Q: What does GGA-PBEsol give for Nb5V2 (I4/mmm)?
A: The formation energy per atom is 0.05 eV per atom.

Task: estimate the HSEsol result for MgMnTe2 (P-3m1).
Answer: formation energy per atom -0.84 eV per atom

Q: What does HSE give for monoclinic WO₃ (#14)?
A: The computed energy band gap is 3.06 eV.
In experiments on WO3 (γ, monoclinic I), the band gap is 2.6 eV (298 K).

Task: estimate the the study of a defect (r²SCAN, against HSE06's band edges) result for Sb on V's site in Nb9VO25 (I-4).
Answer: formation energy of the defect with the Fermi level at mid-gap, under growth conditions that favour it 0.64 eV

Q: What does HSE give for monoclinic ordered In₀.₇₅Ga₀.₂₅N (#8)?
A: The computed energy band gap is 1.06 eV.

Task: estimate the r²SCAN+rVV10 result for the (311) surface of TaOsB (Pmma).
Answer: electron work function 4.91 eV

Task: estimate the r²SCAN result for orthorhombic Mg₂ZrO₄ (#74).
Answer: rigidity modulus 75 GPa and Young's modulus of elasticity 191 GPa

Q: What does r²SCANh give for monoclinic Ti₁₂Sn₃GeO₃₂ (#5)?
A: The mean atomic volume is 10.4 A^3/atom.